First-principles data

In2La (P6/mmm, no. 191) by DFT-r2SCAN -> atomic volume 28.3 A^3/atom
MnRb2S4 (I41/amd, no. 141) by DFT-r2SCAN -> total magnetic moment per atom 0.00 μ_B/atom
Cl4Fe2MgTe (C2, no. 5) by r²SCAN+U+rVV10 -> atomic volume 22.4 A^3/atom
Ca2Cr5O10 (P-1, no. 2) by r²SCAN+U -> calculated VBM–CBM gap 0.07 eV
Pd6GeSi2 (P-62m) by DFT-r2SCAN -> enthalpy of formation -0.61 eV atom⁻¹
AsKMn4Se3 (Amm2, no. 38), transition: Néel by r²SCAN+rVV10 fit to orders -> Curie-Weiss temperature from energy mapping -2657 K, magnon bandwidth W from a fit to the energies of magnetic configurations 180 meV, magnon speed from a fit to the energies of magnetic configurations 51.0 km s⁻¹
Ba2CsO9Pa2Y (P-3m1, no. 164) by DFT-r2SCAN -> atomic volume 17.2 A^3/atom
BaMnO6Si2 (Fdd2, no. 43) by r²SCAN+U -> atomic volume 16.2 A^3/atom